Calculated properties

At the r²SCAN level, intermetallic YPdSn (space group P-62m, no. 189) shows a formation energy of -0.89 eV per atom.

According to r²SCAN+rVV10, In2GaTe4 (space group I-42m) has a formation energy of -0.32 eV per atom.

At the r²SCAN level, PdSrRaO₂F₂ (space group I4mm, no. 107) shows a formation energy of -2.74 eV per atom.

At the r²SCAN level, scandium tellurite (space group Pnma, no. 62) shows a formation energy of -2.09 eV per atom.

At the r²SCAN level, SrCaPd (space group Pnma) shows a formation energy of -0.42 eV per atom.

According to r²SCAN, trimanganese carbide (space group P6₃22, no. 182) has a formation energy of -0.02 eV per atom. In the lab, Mn3C (Pnma) shows a formation enthalpy of -3.6 kcal/mol (298 K).

At the r²SCAN level, Ta2InC (space group P63/mmc) shows a formation energy of -0.46 eV per atom.

According to r²SCAN, intermetallic LaY₂Co₄Ga₂ (space group C2/m, no. 12) has a formation energy of -0.30 eV per atom.